We ran r2SCAN on TiSnS2Se2 (Cm) and found that its unit-cell parameter a is 12.88 Å, its b is 7.140 Å and its cell parameter along the c axis is 7.535 Å.

We ran r2SCAN+rVV10 on HfZr3Ni6 (Cm) and found that its average DOS within approximately ±0.4 eV of the Fermi level is 0.922 states/eV per atom and its mixing enthalpy with respect to Cmce Zr2Ni3 and Cmce Hf2Ni3 is 0.568 meV atom⁻¹.

When Sr2ZrMnO6 (Fm-3m) is calculated with r2SCAN (remark: not the ground state), the largest on-site spin moment is 2.594 μB.

When gallium incorporated on the palladium sublattice in delta-Pd2Al3 (P-3m1) (1 in 12) is calculated with r2SCAN, the average distance from the impurity site to the 11 nearest atoms is 2.746 Å and the change in cell volume per atom is 0.814 %.